Compound & Symmetry & Theory & Result \\
\hline
MnPtGa & #216 & r2SCAN meta-GGA & density 10.01 g/cm³; cohesive energy 4.47 eV/atom; states at Fermi level 0.427 per eV per atom \\
Na3ZnH5 & I4/mcm & r2SCAN meta-GGA & density 2.10 g/cm³; energy above competing phases 8 meV/atom; cohesive energy 2.06 eV/atom \\
CsLi$_2$TlCl$_4$ & #124 & r²SCAN+rVV10 & density 4.01 g/cm³; cohesive energy 3.34 eV/atom \\
KCuHgI$_4$ & #82 & r²SCAN+rVV10 & density 5.23 g/cm³; energy above competing phases 24 meV/atom; cohesive energy 2.32 eV/atom \\
Co$_9$P & #83 & r2SCAN meta-GGA & density 8.63 g/cm³; energy above competing phases 142 meV/atom; cohesive energy 4.59 eV/atom; states at Fermi level 0.88 per eV per atom \\
Y$_2$UN$_3$ & #71 & r2SCAN meta-GGA & density 8.64 g/cm³; energy above competing phases 13 meV/atom; cohesive energy 6.50 eV/atom; states at Fermi level 0.32 per eV per atom \\
MnCrF$_4$ & #2 & r²SCAN+U & density 3.89 g/cm³; energy above competing phases 20 meV/atom \\
RuO(AsO$_4$) & #85 & r2SCAN meta-GGA & density 5.43 g/cm³; cohesive energy 4.43 eV/atom \\